Simulation summary

An O atom (bonded to 1 In and 2 Ga; 3.63 Å from the defect) at an O vacancy holding two H (charge +2; as one H on metal and a hydroxyl; the missing O was bonded to 2 In and 2 Zn; nearest metals In at 1.9 Å, In at 2.1 Å, Zn at 2.4 Å, Zn at 3.1 Å and Ga at 3.6 Å) in low-density amorphous InGaZnO4 (5.53 g/cm³) was studied in r²SCAN (remark: such values missed their lab check; a learned potential made the glass), where its ¹⁷O NMR quadrupolar coupling parameter C_Q equals 5.73 MHz and its ηQ equals 0.20.